Calculated properties

| crystal | space group | system | theory | ionization potential [eV] |
|---|---|---|---|---|
| Ag2Ca2InO12V3 | Cc | (010) face | r2SCAN meta-GGA | 6.18 |
| inverse spinel Fe2MgO4 | Imma | (110) face | r2SCAN meta-GGA | 4.77 |
| MgO5Te2 | Pbcn | (001) face | r2SCAN meta-GGA | 5.29 |
| H4MnO8P2 | C2/c | (100) face | r2SCAN+U+rVV10 | 7.53 |
| Mg2Se8Ti3 | P2_13 | (100) face | r2SCAN meta-GGA | 6.17 |
| Br4GeRb2 | Pnma | (010) face | r2SCAN meta-GGA | 6.29 |
| LaN3W | C2/c | (110) face | r2SCAN meta-GGA | 4.90 |
| CeO4Th | R-3m | (01-12) face | r2SCAN meta-GGA | 6.25 |